DFT results

Q: What does SevenNet-0 (machine-learned potential) give for ordered Ga0.8Al0.2P0.4Sb0.6 (space group R3m)?
A: The GH is 17.01 GPa, the E_Hill is 45.66 GPa, the C11 is 71.06 GPa, the C12 is 34.62 GPa, the C13 is 33.21 GPa and the C33 is 92.55 GPa.

Task: estimate the r2SCAN+rVV10 result for RePt8 (space group I4/mmm).
Answer: DOS near EF (about ±0.2 eV) 1.184 states/eV per atom

Q: What does DFT-HSE06 give for ThSiSe (space group I4/mmm) (applied [110]–[001] shear of +1.5%)?
A: The softest optical mode frequency at q = 0 (negative if unstable) is -242.7 cm^-1.

Task: estimate the DFT-PBEsol result for Ir4Fe (space group I4/m) (remark: not the ground state).
Answer: DOS near EF (about ±0.4 eV) 1.028 states/eV per atom, near-EF spin polarization 2.76 %, GH 194.8 GPa, E_Hill 486.1 GPa, C11 561.2 GPa and C12 200.1 GPa